Calculated properties

1. tetragonal ZrTa2Si2 [P4/mbm]: hybrid DFT (HSE06) theoretical band gap 0.00 eV
2. hexagonal Rh2Sn3 [P63/mmc]: HSE12s theoretical band gap 0.00 eV
3. trigonal Co5Pd [P-3m1], (11-20) surface, d_slab = 7.6 Å: DFT (r2SCAN) theoretical band gap 0.00 eV
4. hexagonal ScAuIn [P-6m2], (11-20) surface, d_slab = 9.3 Å: HISS theoretical band gap 0.00 eV